Computed values

crystal, symmetry, theory, shear modulus [GPa], Young's modulus [GPa]
MgNbOF5·4H2O, P21, r²SCAN+U+rVV10, 18, 42
ErFS, P4/nmm, r²SCAN+rVV10, 70, 176
CuRh2Zn3, Cmmm, r²SCAN+rVV10, 76, 199
O8Pb6Si, F-43m, r2SCAN meta-GGA, 22, 55